{"formula": "amorphous indium gallium oxide with an atomic In:Ga ratio of 1:2", "case": "O atom (bonded to 3 In and 1 Ga; 3.05 Å from the defect) at interstitial H (charge +1; as a hydroxyl; nearest metals In at 2.5 Å, In at 2.5 Å, In at 2.7 Å, Ga at 2.7 Å and Ga at 2.7 Å)", "xc": "LAK on r²SCAN geometries", "remark": "such values missed their lab check; a learned potential made the glass", "¹⁷O quadrupole coupling C_Q (eQV_zz/h) [MHz]": -2.42}
{"formula": "α-Al2O3", "case": "zirconium on the aluminum site paired with carbon on the oxygen site, charge 0, spin 1/2, about C1 symmetry, nucleus: Al with 6 O at 1.85 to 1.98 Å, 4.56 Å from the atom with the most spin", "xc": "PBEsol on HSE06 geometries", "aluminum-27 nuclear quadrupole coupling eQV_zz/h [MHz]": 2.05, "site spin magnetisation (Voronoi-cell integration) [electrons]": 0.003}
{"formula": "a-InGaZnO4 (cooling rate 3 K/ps)", "case": "In atom (bonded to 5 O; 3.81 Å from the defect) at interstitial H (charge -1; as H on metal; nearest metals Zn at 1.6 Å, Ga at 1.7 Å, Zn at 3.0 Å, Ga at 3.2 Å and In at 3.3 Å)", "xc": "LAK on r²SCAN geometries", "remark": "such values missed their lab check, which had only other elements; a learned potential made the glass; usually not the lowest form at this charge", "C_Q (e²qQ/h) of ¹¹⁵In [MHz]": -250}
{"formula": "Q³ α-cristobalite SiO2(101) surface (4.9 SiOH nm⁻²)", "case": "band of the bend of OH bonded to Ga and Si (one mode per cell) at the reacting site before the step Ga-O-H* + HfCl4 → Ga-O-HfCl3* + HCl (earlier: GaMe3 binds at O-H and loses Me as CH4, then H2O replaces the grafted group's Me with OH, releasing CH4 (twice)), 1.6 nm² per periodic cell", "xc": "r²SCAN+rVV10", "remark": "not checked against measurements", "out-of-plane IR intensity per cell [km/mol]": 180}
{"formula": "rearranged form of hydroxylated tetragonal SrTiO3(001), SrO-ended, with OH that bridge two Sr and lattice OH, after replacing 6.6 OH per nm² by Br", "case": "reaction OH(surface) + 1/2 Br2(g) → Br(surface) + 1/2 O2(g) + 1/2 H2(g), 1.21 nm² cell", "xc": "RPBE//r²SCAN+rVV10", "remark": "not checked against measurements; a rebuilt layer, which a real surface needn't reach", "mean energy of reaction for building up this coverage from zero [eV]": 1.16}
{"formula": "Br/Si(100) at a coverage of 10.2 nm⁻² (substrate initially bare with p(2×2) buckled dimers)", "case": "recoil ejection of SiBr3 from the surface, one run with SiBr3 recoiling as a unit at an initial 2.69 eV along the outward normal, bound to the surface by 1 Si–Si bond, its Si starting 1.15 Å below the uppermost atom, 1.18 nm² supercell at 0 K", "xc": "r²SCAN molecular dynamics", "max. displacement in the slab as the SiBr3 group gets clear [angstrom]": 0.41}
{"formula": "wurtzite AlN", "sg": "P63mc", "case": "Pd on Al's site, charge +2, spin 1/2, about Cs symmetry, nucleus: Al with 4 N at 1.86 to 1.94 Å, 3.14 Å from the atom with the most spin, mean of 4 alike", "xc": "PBEsol on HSE06 geometries", "remark": "the isotropic part lacks core polarization", "isotropic component of the aluminum-27 hyperfine interaction [MHz]": -4.07, "b(²⁷Al) = (A∥ − A_iso)/2 [MHz]": 0.37}
{"formula": "NiAl(001)/PbZr0.5Ti0.5O3(001)/NiAl(001) capacitor (P4mm film, Ni-terminated electrodes) under short-circuit boundary conditions", "case": "16 cation planes thick, ending in (Zr,Ti)O2 below and PbO above, ordered alloy, CsCl-type NiAl strained to fit the film, abrupt single-domain model, polarized away from the top interface, at the interface that the polarization points away from", "xc": "r²SCAN+rVV10", "remark": "not checked against measurements", "areal number density of film O to electrode Ni contacts [per nm²]": 6.3, "d_min(O_film–Ni_electrode) [angstrom]": 1.83, "mean contact distance between the film's oxygen and the electrode's nickel atoms [angstrom]": 1.85, "areal number density of film Pb to electrode Ni contacts [per nm²]": 6.3, "d_min(Pb_film–Ni_electrode) [angstrom]": 2.54, "mean contact distance between the film's lead and the electrode's nickel atoms [angstrom]": 2.54}
{"formula": "O vacancy with added N near the interface of nitrided SiO2 on the polar faces of 4H-SiC", "case": "depth 0.9 Å in the nitrided amorphous SiO2 from interface 1 with the Si-face (0001) 4H-SiC", "xc": "TASK", "remark": "one site in one model; shallow levels aren't counted", "thermodynamically stable charge state with EF at the 4H-SiC valence band maximum [e]": 0.00, "stable charge state at the CBM of 4H-SiC [e]": -1}
{"formula": "bixbyite In2O3", "sg": "Ia-3", "case": "Cd on In's site, charge 0, spin 1/2, on the In site with 6 O at a mean 2.19 Å, about C2 symmetry, nucleus: Cd with 6 O at 2.14 to 2.35 Å, part of the defect, 2.14 Å from the atom with the most spin", "xc": "r²SCAN on HSE06 geometries", "site spin magnetisation (Voronoi-cell integration) [electrons]": 0.095}
{"formula": "clean Al(111)", "case": "surface Al atom (bonded to 9 Al, and to Si of the adsorbate; 0.1 Å above the adsorbate-free surface's top heavy atom; one of 2 alike) beside the adsorbed product of the step SiH3* → SiH2* + H* (earlier: SiH4 dissociates at its bond to H), coverage = 0.91/nm2", "xc": "r²SCAN ΔSCF on r²SCAN+rVV10 geometries", "remark": "its lab check passed, but had no case like this; the product may have lower forms", "EB(Al 2p3/2) (EF = 0, calibrated to one experimental line) [eV]": 72.53, "ΔEB(Al 2p3/2) relative to the substrate line [eV]": -0.12, "initial-state term of ΔEB(Al 2p3/2) relative to the substrate line [eV]": -0.15, "final-state contribution to the Al 2p3/2 core-level shift relative to the substrate peak [eV]": 0.03}
{"formula": "hydroxylated monoclinic HfO2(-111), with 2.3 terminal OH and 2.3 bridging OH per nm²", "case": "reaction O-H* + SiH3Cl → O-SiH3* + HCl (first ligand exchange), 1.31 nm² cell", "xc": "transition-state theory on RPBE//r²SCAN+rVV10", "remark": "r2SCAN+rVV10 missed its lab check on barriers; a higher saddle may lie on the way; a lower path may exist; other bonds change too", "log10 of the barrier-crossing rate in s⁻¹ per vacant site from the gas phase at 200 °C and 1 Torr": -6.5, "log10 of the barrier-crossing rate in s⁻¹ per vacant site from the gas phase at 300 °C and 1 Torr": -4.9, "log10 of the barrier-crossing rate in s⁻¹ per vacant site from the gas phase at 400 °C and 1 Torr": -3.8}
{"formula": "α-quartz GeO2", "case": "beryllium on the germanium site", "xc": "HSE06", "minimum Be–O interatomic distance in charge state +4 [angstrom]": 1.68, "displacement of Be from the lattice site in charge state +4 [angstrom]": 2.58, "minimum Be–O interatomic distance in charge state +3 [angstrom]": 1.52, "displacement of Be from the lattice site in charge state +3 [angstrom]": 2.41, "minimum Be–O interatomic distance in charge state +2 [angstrom]": 1.45, "displacement of Be from the lattice site in charge state +2 [angstrom]": 0.73}
{"formula": "*(CH3)2NNH2 → *CH3N(CH2)NH2 + *H on NH*-precovered Ir(111), 7.8 NH* nm⁻²", "case": "slab cell with a surface area of 1.03 nm²", "xc": "harmonic transition-state theory on optB88-vdW//rev-vdW-DF2", "remark": "the same calculation in rev-vdW-DF2 missed its lab check on clean surfaces' barriers; the layer has a lower arrangement that the search missed; may be too fast, as any rise to the separated fragments isn't counted", "log10 of the forward rate constant in s⁻¹ at 200 °C": -2.3, "log10 of the forward rate constant in s⁻¹ at 300 °C": 0.3, "log10 of the forward rate constant in s⁻¹ at 400 °C": 2.1, "base-10 logarithm of the reaction probability per incident gas molecule at 300 °C, if not blocked by the layer": -9.2}
{"formula": "parallel MoSi2N4 bilayer sliding from AbBcBbA BcCaCcB to AbBcBbA CaAbAaC stacking", "case": "biaxial strain of -2%, stacking sequence read from the bottom up, capital letters denote anions", "xc": "optB86b-vdW", "remark": "not checked against measurements; this method probably binds layers somewhat too strongly", "interlayer binding energy [meV Å⁻²]": 26.83, "sliding barrier ΔE [meV per unit cell]": 9.79, "barrier height per unit area along the sliding path [meV Å⁻²]": 1.397}
{"formula": "Ge(111) with a full layer of F, one on each top Ge atom", "case": "etch step (*Ge)2GeF2 + Cl2(g) → (*Ge)GeClF2 + *GeCl (Cl2 breaking the Ge-Ge back bond; once the site has reacted with 1 F2), 1.25 nm² slab cell", "xc": "r²SCAN+rVV10", "remark": "an adsorbed atom starts beneath the surface; other bonds change too", "ZPVE correction to ΔE_rxn (product relative to separated reactants) [eV]": 0.03}
{"formula": "amorphous InGaZnO_x (In/Ga/Zn molar ratio 2/2/1)", "case": "In atom (bonded to 5 O; to 6 O without the defect; 3.27 Å from the defect) at interstitial H (charge +1; as a hydroxyl; nearest metals In at 2.7 Å, Zn at 2.9 Å, In at 3.0 Å, Zn at 3.0 Å and In at 3.0 Å)", "xc": "r2SCAN", "remark": "not checked against measurements; a learned potential made the glass; includes a lasting rearrangement of the glass; without the cell's charged background, about 0.2 eV higher per unit of positive charge; with the core hole its sign may differ", "ΔEB(In 1s, initial state) with respect to the pristine-film In average [eV]": -0.36, "initial-state indium 1s core-electron binding energy minus that of the same atom without the defect [eV]": -0.23}
{"formula": "gaseous Se(NEtMe)2", "case": "name: bis(ethylmethylamido)selenium", "xc": "binary-encounter-Bethe (BEB) theory on Hartree-Fock orbitals with an ωB97M-V threshold", "remark": "not checked against measurements", "electron impact energy at maximum σ_ion [eV]": 74}
{"formula": "β-Si3N4", "case": "rhodium interstitial, charge +2, spin 1/2, about Ci symmetry, nucleus: N with 3 Si at 1.78 to 1.80 Å and 1 Rh at 2.29 Å, 2.29 Å from the atom with the most spin, mean of 2 alike, the lower in isotropic coupling's size of 2 such", "xc": "r²SCAN on HSE06 geometries", "remark": "in a test radical the isotropic part was over 25% off the all-electron value", "¹⁴N isotropic hyperfine coupling constant [MHz]": 3.07, "axial part b of the ¹⁴N hyperfine interaction (A∥ = a_iso + 2b) [MHz]": 0.44}
{"formula": "bcc-Mo Σ5 (001) twist grain boundary containing Sn", "case": "occupying Mo lattice sites, 1.01 solutes per nm²", "xc": "r2SCAN", "closest Sn-Mo approach [angstrom]": 2.76, "Bader charge of the Sn solute [e]": -0.18, "increase in normal expansion over the pure, solute-free grain boundary [angstrom]": 0.05}
{"formula": "amorphous InGaZnO_x (In/Ga/Zn molar ratio 4/1/1)", "case": "Ga atom (bonded to 4 O; 3.96 Å from the defect) at an O vacancy holding one H (charge -1; as H on metal; the missing O was bonded to 4 In; nearest metals In at 1.8 Å, In at 2.1 Å, In at 2.5 Å, In at 2.5 Å and Ga at 3.4 Å)", "xc": "r2SCAN", "remark": "such values missed their lab check; a learned potential made the glass; it may ionize in a larger cell; metals trap two of the electrons, and in HSE06 such forms are almost never as stable as charge +1", "⁷¹Ga QCC (C_Q) [MHz]": 8.0, "EFG asymmetry parameter η": 0.57}
{"formula": "RhAl intermetallic", "sg": "Pm-3m", "case": "vacancy-mediated migration of cobalt, occupying the Rh lattice site, associated with a missing Rh atom", "xc": "RPBE on r²SCAN geometries", "remark": "not checked against measurements", "Eb(solute–vacancy), with Eb > 0 for attraction [eV]": 0.05}
{"formula": "rutile SnO2", "sg": "P42/mnm", "case": "ruthenium on the tin site, charge 0, spin 1, about D2h symmetry, nucleus: Sn with 6 O at 2.06 to 2.07 Å, 3.19 Å from the atom with the most spin, mean of 2 alike", "xc": "HSE06", "remark": "the isotropic part lacks core polarization", "isotropic ¹¹⁹Sn hyperfine coupling constant A_iso [MHz]": 64.0, "anisotropic ¹¹⁹Sn hyperfine coupling constant b (A∥ = a + 2b) [MHz]": 0.97}
{"formula": "tetragonal (P42/nmc) ZrO2 with uncompensated O vacancies on 3.12% of the O sites", "case": "constrained to polar-phase (111) (ε_biaxial = +2%), own most stable orientation, Zr32O62 per cell", "xc": "r2SCAN", "remark": "not checked against measurements", "intermediate axis length of the pseudocubic unit cell [angstrom]": 5.125}
{"formula": "Pca2_1 HfO2 (111) slab in vacuum (6 cation layers)", "case": "P ∥ c, 1 × (OH⁻ at +P, H⁺ at −P), 2 Gd_Hf + 1 V_O per 45 Å² cell, dopants in the −P surface cation layer", "xc": "one-shot HSE06 on r²SCAN+rVV10 orbitals and geometries", "remark": "not checked against measurements; includes a lasting rearrangement of the host; sensitive to the arrangement of H; the k-mesh can miss a band edge; 4f levels left out", "ionization potential of the positively poled surface [eV]": 7.28, "IE of the P⁻ face [eV]": 5.72, "P+ surface electron affinity [eV]": 2.58, "E_vac − E_CBM at the negative polar face [eV]": 1.03, "calculated energy gap (counting any surface states) [eV]": 4.70}
{"formula": "gas-phase protonolysis Al(CH3CH(CH3)O)(CH3)2 + CH3SH → Al(CH3CH(CH3)O)(CH3S)(CH3) + CH4", "xc": "PBE0-D3(BJ)//ωB97X-D3(BJ)", "remark": "the same calculation in ωB97M-V missed its lab check on activation energies", "ΔH‡ (298 K, singlet path, vs. separated reactants) [kJ/mol]": 5.3}
{"formula": "V_Ge near the Al2O3/Ge(001) interface", "case": "3.3 Å into the germanium beneath its Al2O3-covered top (001) surface (interface 1), position bonded to 4 Ge", "xc": "r2SCAN", "remark": "one site in one model; the defect moves or rebonds away from this site; its rebonding leaves an atom further out short of a bond; not converged with the cell's size; a charge may be bound only by the small cell; the same calculation in HSE06 missed its lab check", "effective electron correlation energy, U_eff, of the defect in charge state -2 [eV]": 0.29}
{"formula": "w-AlN with 6.25% Si and 2.08% compensating vacancies on the cation sublattice", "case": "(0001) epitaxial film, biaxial strain of +2%, alloy modelled by one Al44Si3N48 SQS, spatially uniform P reversal passing through hexagonal BN-like layers", "xc": "r2SCAN", "remark": "the same calculation in r2SCAN+rVV10 missed its lab check; real films switch at far lower fields", "Ec,int from the path's maximum slope, forward direction [MV/cm]": 29.1, "intrinsic coercive field from the maximum slope of the switching path, backward [MV/cm]": 29.1}
{"formula": "Sb-site-doped GaSb (F-43m) with 2.7×10²⁰ S atoms per cm³ (1.56% of that sublattice)", "case": "without spin-orbit coupling, r2SCAN+rVV10 cell size and shape kept as before doping, periodically spaced neutral dopants", "xc": "LAK on r²SCAN geometries", "remark": "not checked against measurements", "no. of mobile electrons per dopant atom": 1}
{"formula": "m-ZrO2", "case": "tantalum on the zirconium site paired with hafnium on the zirconium site, 0 charge state, S = 1/2, symmetry close to C1", "xc": "HSE06", "summed spin population Σρ(Hf) [electrons]": 0.00, "summed spin population Σρ(O) [electrons]": 0.24, "summed spin population Σρ(Ta) [electrons]": 0.66, "summed spin population Σρ(Zr) [electrons]": 0.10}
{"formula": "amorphous Ga-Zn oxide (Ga:Zn = 5:1)", "case": "O atom (bonded to 3 Ga at 1.79 to 1.93 Å), defect-free, quenched sample 6", "xc": "r²SCAN with semicore states", "remark": "such values missed their lab check; a learned potential made the glass", "¹⁷O quadrupole coupling C_Q (eQV_zz/h) [MHz]": 4.62}
{"formula": "amorphous indium zinc oxide with an atomic In:Zn ratio of 1:1", "case": "O atom (bonded to 1 In and 3 Zn; to 1 In and 2 Zn without the defect; 3.88 Å from the defect) at interstitial H (charge -1; as a hydroxyl; nearest metals Zn at 2.3 Å, In at 2.5 Å, Zn at 2.5 Å, Zn at 2.7 Å and In at 3.0 Å)", "xc": "HSE06 on r²SCAN geometries", "remark": "such values missed their lab check; a learned potential made the glass; it may ionize in a larger cell; metals trap two of the electrons, and in HSE06 such forms are almost never as stable as charge +1; includes a lasting rearrangement of the glass", "¹⁷O quadrupole coupling C_Q (eQV_zz/h) [MHz]": -3.90}